First-principles data

tetragonal SrMn<sub>2</sub>Ge (I4/mmm, tetragonal)
functional: r2SCAN
formation energy: -0.39 eV/atom

Lu3InC (Pm-3m)
functional: PBEsol
formation energy: -0.59 eV/atom

FeSe (P42/mnm)
functional: r2SCAN
shear modulus: 20 GPa
Young's modulus: 53 GPa

S (R-3)
functional: r²SCAN+D4
bulk modulus: 12 GPa
measured: S (orthorhombic, Fddd): bulk modulus 7.7 GPa

NaMg5Ni2O8 (C2/m)
functional: r²SCAN+U
formation energy: -2.38 eV/atom

Hf2Ag3B3 (C2/c)
functional: r2SCAN
net magnetic moment: 0.00 μB/atom

hexagonal FeGa (P6<sub>3</sub>/mmc, hexagonal)
functional: r2SCAN
net magnetic moment: 0.00 μB/atom

hexagonal ScNi<sub>3</sub>H (P6<sub>3</sub>/mmc, hexagonal)
functional: r2SCAN
bulk modulus: 164 GPa

orthorhombic Ca<sub>3</sub>TiOS<sub>4</sub> (Pca2<sub>1</sub>, orthorhombic)
functional: the learned potential PET-MAD, at its own relaxed structure and not DFT's
volume in a learned potential, at its own relaxed structure: 22.23 Å³ per atom
formation energy in a learned potential, at its own relaxed structures: -2.152 eV per atom
energy above rivals in a learned potential, at its own relaxed structures: 295 meV per atom

monoclinic BaFeInO<sub>4</sub> (P2<sub>1</sub>, monoclinic)
functional: r²SCAN+U
density: 6.59 g/cm³

orthorhombic LaNbO<sub>3</sub> (Pca2<sub>1</sub>, orthorhombic)
functional: r2SCAN
density: 6.55 g/cm³
energy above competing phases: -1 meV/atom
cohesive energy: 7.01 eV/atom

Sr2La2O5 (C2/m)
functional: r2SCAN
density: 5.55 g/cm³
energy above competing phases: 60 meV/atom
cohesive energy: 6.16 eV/atom